Simulation summary

r2SCAN run on monoclinic Mg5ZrTa3 (space group C2/m), C2/m ordering, 50% unlike pairs finished: volume per atom = 20.5 Å3/atom